Calculated properties

crystal; case; method; remark; result
Sn-doped 3C-SiC (F-43m, 4.5×10²⁰ cm⁻³, 0.926% of Si sites substituted); periodically repeated neutral dopants, lattice constants fixed at the undoped r2SCAN values, no SOC; LAK on r2SCAN geometries; not checked against measurements; number of free carriers per dopant in the host's bands 0.00
gas-phase dissociative electron attachment e⁻ + TaF5(NMe3) → TaF4(NMe3)⁻ (as loosely held pieces) + F; -; PBE0-D3(BJ)//ωB97X-D3(BJ); not checked against measurements; thermochemical threshold energy at 0 K 5.30 eV
SiHI3 on Ni/Si-terminated NiSi(111); -; rev-vdW-DF2; -; "shortest bond from adsorbate I to surface Si 2.92 Å; longest I-Si bond length within the adsorbate 2.56 Å; Si-H bond length within the adsorbate 1.55 Å"
gaseous S2F10⁻; doublet, anion of: disulfur decafluoride; ωB97X-D3(BJ); -; "least positive Hirshfeld charge on one F atom -0.20 e; most positive Hirshfeld charge on one F atom -0.14 e; Hirshfeld charge on each S atom 0.42 e; lowest Hirshfeld spin population on one F atom 0.00; highest Hirshfeld spin population on one F atom 0.07; Hirshfeld spin population on each S atom 0.22"